First-principles data

Within WC, a 2D slab of BiSb5Se9 is found to have a calculated Eg (direct) of 0.840 eV.
bcc Fe (Im-3m) (+2.25% [110] uniaxial strain) was studied in DFT (LDA) (remark: doubtful), where its E(ε) − E(0) equals 4.737 meV atom⁻¹.